Computed values

transition-state theory with Eckart tunneling on PBE0-D3(BJ)//ωB97X-D3(BJ) predicts that the gas-phase formation of SiH2Br2 and AlH2Br from SiHBr3 and AlH3 via ligand exchange (remark: not checked against measurements; overstated, as the saddle lies below the reactants) has a common logarithm of the high-pressure limiting rate coefficient in cm³ molecule⁻¹ s⁻¹ at 100 °C of -13.0, a common logarithm of the high-pressure limiting rate coefficient in cm³ molecule⁻¹ s⁻¹ at 200 °C of -13.1, a common logarithm of the high-pressure limiting rate coefficient in cm³ molecule⁻¹ s⁻¹ at 300 °C of -13.2 and a common logarithm of the high-pressure limiting rate coefficient in cm³ molecule⁻¹ s⁻¹ at 400 °C of -13.2.
transition-state theory with Eckart tunneling on r2SCAN-D4//ωB97X-D3(BJ) gives the vapor-phase oxidative addition reaction between Rh(acac)(CO) and HF yielding RhH(acac)F(CO) (acac: acetylacetonate) (remark: the same calculation in ωB97M-V missed its lab check on rates; may be far slower at low pressure) a common logarithm of the high-pressure limiting rate coefficient in cm³ molecule⁻¹ s⁻¹ at 100 °C of -11.0, a common logarithm of the high-pressure limiting rate coefficient in cm³ molecule⁻¹ s⁻¹ at 200 °C of -11.4, a common logarithm of the high-pressure limiting rate coefficient in cm³ molecule⁻¹ s⁻¹ at 300 °C of -11.7 and a common logarithm of the high-pressure limiting rate coefficient in cm³ molecule⁻¹ s⁻¹ at 400 °C of -11.8.
transition-state theory with Eckart tunneling on PW6B95-D3(BJ)//ωB97X-D3(BJ) gives the gas-phase reaction of the precursor Ir(hfac)(CO)2 with the co-reactant CH4, giving IrH(hfac)(CH3)(CO)2 by oxidative addition (hfac: hexafluoroacetylacetonate) (remark: the same calculation in ωB97M-V missed its lab check on rates; may be far slower at low pressure) a common logarithm of the high-pressure limiting rate coefficient in cm³ molecule⁻¹ s⁻¹ at 100 °C of -34.7, a common logarithm of the high-pressure limiting rate coefficient in cm³ molecule⁻¹ s⁻¹ at 200 °C of -30.0, a common logarithm of the high-pressure limiting rate coefficient in cm³ molecule⁻¹ s⁻¹ at 300 °C of -26.8 and a common logarithm of the high-pressure limiting rate coefficient in cm³ molecule⁻¹ s⁻¹ at 400 °C of -24.6.
transition-state theory with Eckart tunneling on r2SCAN-D4//ωB97X-D3(BJ) gives the reaction of W(CH3)5Cl with HCl to form W(CH3)4Cl2 and CH4 in the gas phase (remark: the same calculation in ωB97M-V missed its lab check on rates) a common logarithm of the high-pressure limiting rate coefficient in cm³ molecule⁻¹ s⁻¹ at 100 °C of -19.1, a common logarithm of the high-pressure limiting rate coefficient in cm³ molecule⁻¹ s⁻¹ at 200 °C of -18.1, a common logarithm of the high-pressure limiting rate coefficient in cm³ molecule⁻¹ s⁻¹ at 300 °C of -17.4 and a common logarithm of the high-pressure limiting rate coefficient in cm³ molecule⁻¹ s⁻¹ at 400 °C of -16.8.
transition-state theory with Eckart tunneling on PBE0-D3(BJ)//ωB97X-D3(BJ) gives the gas-phase ligand exchange WO(CH3)3F + Al(CH3)3 → WO(CH3)4 + Al(CH3)2F (remark: not checked against measurements; a lower saddle may exist; overstated, as the saddle lies below the reactants) a common logarithm of the high-pressure limiting rate coefficient in cm³ molecule⁻¹ s⁻¹ at 100 °C of -13.7, a common logarithm of the high-pressure limiting rate coefficient in cm³ molecule⁻¹ s⁻¹ at 200 °C of -14.0, a common logarithm of the high-pressure limiting rate coefficient in cm³ molecule⁻¹ s⁻¹ at 300 °C of -14.2 and a common logarithm of the high-pressure limiting rate coefficient in cm³ molecule⁻¹ s⁻¹ at 400 °C of -14.3.
transition-state theory with Eckart tunneling on ωB97M-V//ωB97X-D3(BJ) gives the gas-phase ligand exchange HfI4 + GeH4 → HfHI3 + GeH3I (remark: not checked against measurements) a common logarithm of the high-pressure limiting rate coefficient in cm³ molecule⁻¹ s⁻¹ at 100 °C of -31.1, a common logarithm of the high-pressure limiting rate coefficient in cm³ molecule⁻¹ s⁻¹ at 200 °C of -27.3, a common logarithm of the high-pressure limiting rate coefficient in cm³ molecule⁻¹ s⁻¹ at 300 °C of -24.9 and a common logarithm of the high-pressure limiting rate coefficient in cm³ molecule⁻¹ s⁻¹ at 400 °C of -23.1.
transition-state theory with Eckart tunneling on PBE0-D3(BJ)//ωB97X-D3(BJ) predicts that the gas-phase oxidative addition Ru(CO)3 + GeH4 → RuH(GeH3)(CO)3 (remark: the same calculation in ωB97M-V missed its lab check on rates; in ωB97M-V at 300 °C it's limited by collisions, so only an upper bound; overstated, as the saddle lies below the reactants; may be far slower at low pressure) has a common logarithm of the high-pressure limiting rate coefficient in cm³ molecule⁻¹ s⁻¹ at 100 °C of -9.5, a common logarithm of the high-pressure limiting rate coefficient in cm³ molecule⁻¹ s⁻¹ at 200 °C of -9.5, a common logarithm of the high-pressure limiting rate coefficient in cm³ molecule⁻¹ s⁻¹ at 300 °C of -9.4 and a common logarithm of the high-pressure limiting rate coefficient in cm³ molecule⁻¹ s⁻¹ at 400 °C of -9.4.
transition-state theory with Eckart tunneling on CCSD(T)//ωB97X-D3(BJ) predicts that SiHCl3 + SiHCl → SiH2ClSiCl3 (insertion, gas phase) (remark: the same calculation in ωB97M-V missed its lab check on rates; may be far slower at low pressure) has a common logarithm of the high-pressure limiting rate coefficient in cm³ molecule⁻¹ s⁻¹ at 100 °C of -17.1, a common logarithm of the high-pressure limiting rate coefficient in cm³ molecule⁻¹ s⁻¹ at 200 °C of -16.6, a common logarithm of the high-pressure limiting rate coefficient in cm³ molecule⁻¹ s⁻¹ at 300 °C of -16.2 and a common logarithm of the high-pressure limiting rate coefficient in cm³ molecule⁻¹ s⁻¹ at 400 °C of -15.9.